First-principles data

At the r2SCAN+rVV10 level, a shorted metal-ferroelectric-metal structure of Pca2_1 Hf0.5Zr0.5O2(001) with Mo(110) as top and bottom electrodes (8 cation planes thick, ordered alloy, bcc Mo strained to fit the film, abrupt single-domain model, polarization counted from cubic fluorite, with W in place of the metal of the electrode's first plane at its top interface, polarized away from the top interface, at the interface that the polarization points away from) (remark: not checked against measurements) shows a density of atomic contacts across the interface between film-side Hf and electrode-side W of 15.1 per nm², a shortest Hf(film)–W(electrode) distance of 2.94 angstrom and an average Hf(film)–W(electrode) contact distance of 3.51 angstrom.

According to RPBE//rev-vdW-DF2, the reaction Hf(CH2)(CH3)Cp2* → Hf(CH3)Cp2* + CH2* on Hf/N-terminated HfN(100) (remark: this method puts whole depositions too far uphill) has a reaction energy relative to isolated adsorbed species, without coadsorbate interactions of 1.30 eV.

At the RPBE//r2SCAN+rVV10 level, the reaction O-VCl3* + H2O → O-VCl2(OH)* + HCl (co-reactant's ligand exchange; following O-H* + VCl4 → O-VCl3* + HCl; the grafted V is bonded to one O and one OH of the surface) on low-cristobalite SiO2(101) with 4.9 single silanol groups per square nanometre (lateral cell area of 1.63 nm²) (remark: not checked against measurements) shows an adsorption energy of the reactant before it reacts (negative values mean binding) of -0.65 eV, a ΔE_rxn from the separated reactants to the separated products of -0.15 eV, an overall reaction energy at the best site found, separated reactants to separated products of -0.26 eV, a reaction energy from separated reactants to adsorbed products, before desorption of -0.27 eV and a desorption energy of the gaseous product of 0.12 eV.

According to PBEsol ΔSCF on r2SCAN+rVV10 geometries, a Cl atom (bonded to 3 Ta of the surface) of the adsorbed product of the step WCl5 → WCl4* + Cl* on bare Ta(110) (coverage 0.81 per nm²) (remark: not checked against measurements; the product may have lower forms) has a BE(Cl 2p3/2) + Φ(adsorbate-free surface) − BE(Cl 2p3/2, Cl bonded to H in HCl gas) of -2.66 eV.

At the RPBE//r2SCAN+rVV10 level, the reaction Cl(g) → Cl(surface) on initially bare 4H-SiC(11-20), after adsorbing 1.9 Cl per nm² (1.07 nm² cell) (remark: r2SCAN+rVV10 missed its lab check on metals) shows a mean reaction energy between zero coverage and this coverage of -3.13 eV.

At the r2SCAN level, the (Ca_Hf–W_Hf) defect complex in monoclinic HfO2 (charge state 0) shows a q_Bader(Hf) for one atom 4.5 Å from the defect center of 2.64 e.

At the optB86b-vdW on r2SCAN geometries level, the point defect Na_i in TaC (space group Fm-3m) (remark: not checked against measurements) shows a heat of solution of Na from bulk sodium of 10.99 eV.

At the PBEsol on r2SCAN geometries level, an excess Mg atom in BPSG with B:P:Si = 3:2:14 (charge state +2, E_F at midgap, averaged over the lowest-energy site of each cell) (remark: not checked against measurements; the glass is a bond-switching model) shows an insertion energy relative to bulk Mg of -1.07 eV and an incorporation energy relative to an isolated Mg atom of -2.78 eV.

According to rev-vdW-DF2, an ordered monolayer of the thiol C11H22S (R-SH → RS* + ½ H2, R = undec-10-enyl) on clean Co(0001) (remark: this kind of calculation missed its lab check) has a packing density with the lowest energy per molecule among 3.81, 4.76 and 5.44 of 3.81 molecules/nm².

According to HSE06, interstitial H near the HfO2/Ge(001) interface (1.2 Å into the Ge from interface 2, the lower (001) face of Ge against HfO2, bonded to 1 O at charge +1, bonded to 1 O at charge -1) (remark: one site in one model; shallow levels aren't counted; includes a wider rearrangement of the stack; the H stays a proton, with its electrons on the stack's own atoms; its depth differs with its charge) has a most stable defect charge state with the Fermi energy at the top of the germanium valence band of 1 e and a charge state of lowest formation energy at the Ge conduction band minimum of -1 e.

According to r2SCAN, an O atom (bonded to 2 In and 2 Zn; 3.94 Å from the defect) at an O vacancy (charge +2; the missing O was bonded to 2 In, 1 Ga and 1 Zn; nearest metals Zn at 2.3 Å, Ga at 2.3 Å, In at 2.4 Å, In at 2.4 Å and Zn at 3.7 Å) in InGaZnO4 (amorphous, quench rate = 3 K/ps) (remark: such values missed their lab check; a learned potential made the glass) has a nuclear quadrupole coupling constant C_Q of ¹⁷O of -1.40 MHz and a quadrupole asymmetry parameter η of 0.54.

According to optB88-vdW on rev-vdW-DF2 geometries, an ordered monolayer of the amine C12H27N (R-NH2 → RNH2*, R = dodecyl) on clean β-Ga2O3(010) (1.46 molecules/nm², 1 per cell) (remark: not checked against measurements; the uncoated surface has a lower, rebuilt form) has an average reaction energy per adsorbate (uncoated surface and gas as reference, negative = favourable) of -3.38 eV.

At the RPBE//r2SCAN+rVV10 level, the reaction Zr(OiPr)2* + F* + iPrOH(g) → Zr(OiPr)3* + HF(g) at a top Zr atom (originally bonded to 6 F; already out on the surface, 6.4 Å from its lattice site) on F-terminated m-ZrO2(-111) (18.0 F nm⁻²) (rebuilt surface geometry, in-plane cell area 1.33 nm²) (remark: not checked against measurements; includes a rearrangement of the surface; the surface has many rebuilt forms, and lower ones may exist; the surface is metastable, as it has a lower form) shows a ΔE of ligand uptake of 0.56 eV.

At the r2SCAN-D4/SMD//B3LYP-D4 level, the aqueous cleavage of the Si-Si bond of SiH-Si under the dimer of a nine-atom cage cut from Si(100) and capped with H (a cluster model of silicon) by HF2⁻ (3 further explicit waters, etchant at 1 mol/L, associative path) (remark: this method missed its lab check; the change with temperature is unreliable) shows a per-bond log10 TST rate (rate in s⁻¹) for 1 M etchant at T = 80 °C of -4.3.

At the r2SCAN+rVV10 level, an O atom (in O3Ru; bonded to Ru) of reacted RuO4 (split into O3Ru (on Al) and O (on Al)) on clean Al(111) (coverage 0.91 × 10¹⁴ cm⁻²) (remark: other products may be lower) shows an O–Ru bond length of 1.69 angstrom and a z coordinate relative to the highest non-hydrogen atom of the slab without adsorbate of 2.9 angstrom.

At the LC-ωPBE-D3(BJ)/SMD//B3LYP-D4 level, the aqueous cleavage of the Si-O bond of Si(OSiH3)3-OH (a cluster model of SiO2) by water (helped by H2SO4) (3 further explicit waters, etchant at 1 mol/L, its parts already together, associative path) (remark: this method missed its lab check) shows a ΔG_RC relative to isolated reactants (T = 25 °C) of 21.0 kJ mol⁻¹, a free energy of TS1 (Si–O formation with H transfer) relative to the isolated reactants at 25 °C of 71.3 kJ mol⁻¹, a G_rel of the intermediate (adduct, 25 °C, separated reactants as reference) of 65.6 kJ mol⁻¹, a free-energy change from the separated reactants to the second transition state (Si–O bond scission accompanied by hydrogen transfer) at 25 °C of 73.1 kJ mol⁻¹ and a product-complex free energy at 25 °C, referenced to the free reactants of 19.9 kJ mol⁻¹.

At the r2SCAN with semicore states level, an O atom (bonded to 3 Ga at 1.85 to 2.05 Å) in a-Ga-Zn-O (cation ratio Ga:Zn = 5:1) (no defects, quench #7) (remark: such values missed their lab check; a learned potential made the glass) shows a nuclear quadrupole coupling constant C_Q of ¹⁷O of 5.89 MHz.

At the r2SCAN level, the (Mg_In–P_In) defect complex in zinc-blende InP (charge state -1) (remark: such values missed their lab check, which had only other elements; one k-point can split like atoms by about 0.3 eV) shows an initial-state ΔBE(P 2p) vs. defect-free crystal (single atom at r = 1.2 Å from defect center) of 0.04 eV, an initial-state ΔBE(P 2p) vs. defect-free crystal (single atom at r = 1.6 Å from defect center) of 1.23 eV, an initial-state ΔBE(P 2p) vs. defect-free crystal (single atom at r = 2.6 Å from defect center) of 0.36 eV, an initial-state ΔBE(P 2p) vs. defect-free crystal (single atom at r = 3.0 Å from defect center) of -0.83 eV, an initial-state ΔBE(In 3d) vs. defect-free crystal (single atom at r = 3.3 Å from defect center) of -0.22 eV and an initial-state ΔBE(P 2p) vs. defect-free crystal (single atom at r = 3.5 Å from defect center) of 0.42 eV.

At the r2SCAN level, C on P's site at the Ga core of the Lomer edge dislocation in GaP (space group F-43m) (Burgers vector 1/2⟨110⟩, line along ⟨110⟩, glide plane (001), core structure: 5/7 ring, one defect per 15.4 Å of line) (remark: this method missed its lab check in Si; includes the potential of a charged line, which depends on the cell; the crystal between the cell's cores is strongly sheared) shows a binding energy to the dislocation in charge state -1 (positive = attractive) of 0.23 eV.

According to HSE06-D3(BJ) on r2SCAN+rVV10 geometries, a bilayer of PtSSe (Se-Pt-S from the bottom) on HfS2 midway between AbC AcB and AbC BaC stacking (sites lettered from the bottom, anions in capitals, strained to a common lattice) (remark: not checked against measurements; sensitive to the layer spacing, which this method didn't relax) has a total energy relative to the AbC AcB stacking of 31.97 meV per unit cell.

At the HSE06 level, the (La_Hf–La_Hf) defect complex in hafnon (HfSiO4) (charge -1, spin 1/2, about C2h symmetry, nucleus: Hf with 8 O at 2.07 to 2.33 Å, 4.51 Å from the atom with the most spin, mean of 2 alike) shows a site spin magnetisation (Voronoi-cell integration) of -0.004 electrons, a p contribution to the site's PAW-sphere spin magnetisation of 0.001 electrons and an atomic d spin population ρ_d (PAW sphere) of -0.005 electrons.

At the PBEsol level, BaZrO3 in the perovskite structure with 1 In and 1 F substituting for Zr and O, respectively, per 8 f.u. (most stable of the arrangements considered, mechanically free, symmetry Pm, pseudocubic a, b, c from shortest to longest) (remark: not checked against measurements; its symmetry isn't settled; includes local shifts around the defects) shows a mean Zr polar displacement along the a axis of 0.001 angstrom, an average polar displacement of Zr along b of 0.000 angstrom and a mean Zr polar displacement along the c axis of 0.021 angstrom.

At the RPBE//r2SCAN+rVV10 level, the etch reaction ZrF4(s) + 2 Hacnac(g) → ZrF2(acnac)2(g) + 2 HF(g) (acnac = 4-iminopent-2-en-2-olate) of bulk ZrF4 (space group C2/c) (remark: only r2SCAN+rVV10 has a lab check's verdict) shows an overall reaction energy per atom removed of 1.01 eV.

At the PBEsol level, the band of the antisymmetric deformation of CH3 bonded to N (the lower in wavenumber of 2 such; 2 modes per cell) at the reacting site before the step SiMe3* → SiMe2* + Me* (earlier: SiMe3(NMe2) dissociates at its bond to NMe2) on clean Ir(111) (A_cell = 1.0 nm²) (remark: not checked against measurements) shows a surface-normal component of the infrared intensity per cell of 0.4 km/mol.

At the r2SCAN+rVV10//rev-vdW-DF2 level, CH3OH on Rh(111) with 9.9 preadsorbed F atoms per nm² (lateral cell area: 1.01 nm²) (remark: the same calculation in rev-vdW-DF2 missed its lab check on clean surfaces; the slab's lower magnetic state isn't used) shows an adsorption energy, with more negative values meaning stronger binding of -1.75 eV and a weakening of adsorption relative to the clean surface (positive if weaker) of -0.93 eV.

According to rev-vdW-DF2, the band of the wag of NH2 bonded to Hf and Si (mixed with the twist of NH2 bonded to Hf and Si; the highest in wavenumber of 4 such; one mode per cell) at the reacting site after the step N-H* + HfI4 → N-HfI3* + HI on β-Si3N4(0001) with 6.0 NH2/nm² and 6.0 NH/nm² (A_cell = 1.5 nm²) (remark: not checked against measurements; the product may have lower forms) has a surface-normal component of the infrared intensity per cell of 42 km/mol.

At the r2SCAN with a full core hole level, an O atom (neighbours Ga at 1.81 Å (which has 4 O), Zn at 1.89 Å (4 O), Zn at 1.90 Å (4 O)) in a-Ga-Zn-O (cation ratio Ga:Zn = 1:1) (undefected host, quenched structure no. 3, broadening width 1 eV, energies corrected to reproduce the experimental peak in ZnO) (remark: such values missed their lab check; a learned potential made the glass) shows an onset energy of the oxygen K-edge NEXAFS spectrum at the 0.25 Mb level of 532.22 eV, an absorption-weighted mean photon energy ⟨E⟩ at the O K edge from 528 to 548 eV of 538.57 eV, an energy position of peak 1 of 2 in the O K-edge X-ray absorption near-edge structure of 535.5 eV and an E_peak (O K-edge XAS, 2nd of 2 peaks) of 540.2 eV.

At the HSE06 on r2SCAN geometries level, an O atom (bonded to 3 In; 3.09 Å from the defect) at interstitial H (charge -1; as H on metal; nearest metals In at 1.8 Å, In at 1.9 Å, Zn at 2.6 Å, In at 3.2 Å and Zn at 3.5 Å) in a-In-Zn-O (cation ratio In:Zn = 2:1) (remark: such values missed their lab check; a learned potential made the glass; usually not the lowest form at this charge) shows a nuclear quadrupole coupling constant C_Q of ¹⁷O of 5.57 MHz.

At the optB88-vdW//rev-vdW-DF2 level, cleavage of SiH4* into SiH3* + H* on a tetragonal MoSi2(112) slab terminated by Si and pre-covered by 1.8 C6H6 per nm² (lateral cell area: 1.65 nm²) (remark: the same calculation in rev-vdW-DF2 missed its lab check on clean surfaces' barriers; an adsorbed state may be short-lived) shows an activation energy of the reverse reaction from the separately adsorbed products of 1.18 eV.

According to PBEsol on rescaled r2SCAN geometries (VASP), O on Si's site at the extrinsic stacking fault on (111) in Si (space group Fd-3m) (charge 0, relative to its site in the bulk) (remark: not checked against measurements) has an E_seg (cubic stacking, 1.2 Å from the fault midplane) of 0.010 eV, a segregation energy in a hexagonally stacked layer 2.0 Å from the fault centre of 0.031 eV and an E_seg (cubic stacking, 5.1 Å from the fault midplane) of -0.023 eV.

According to PBE0-D3(BJ)//ωB97X-D3(BJ), the gas-phase dissociative ionization e⁻ + ZrCl(NMe2)2 → ZrCl(NMe2) + NMe2⁺ (rearranged) + 2 e⁻ (remark: not checked against measurements; a ground state's spin is unsure) has an E_th (thermochemical, 0 K) of 9.80 eV.

At the r2SCAN+rVV10 level, polar Pca2₁ ZrO2 with anion-site N at 3.12% and charge-compensating O vacancies at 1.56% of the O sites ((001) film, +2% biaxial strain, Zr32O61N2 supercell, uniform switching with polar and spacer layers exchanging roles) shows an average anion displacement relative to the cations of 0.501 angstrom and a path-averaged Z* per anion of -1.91 e.